Y/Ta co-substituted rutile TiO₂ (1 Y and 1 Ta per 16 f.u., each replacing one Ti) (lowest-energy ordering found, stress-free Cm structure, ideal rutile setting with a ≤ b, clamped single-domain response at 0 K) was studied in PBEsol (remark: the same calculation in r2SCAN+rVV10 missed its lab check; the rutile cell can't hold a distortion that may lower it; functionals disagree on how polar it is; undoped rutile TiO2 comes out much too soft), where its permittivity between fields of ±1 MV/cm (along b) equals 283, its polarization induced by 1 MV/cm (along b, in the stiffer sense) equals 24.07 μC/cm², its energy density stored at 1 MV/cm (along b, in the stiffer sense) equals 11.10 J/cm³, its polarization induced by 1 MV/cm (along b, in the softer sense) equals 25.95 μC/cm² and its energy density stored at 1 MV/cm (along b, in the softer sense) equals 12.12 J/cm³.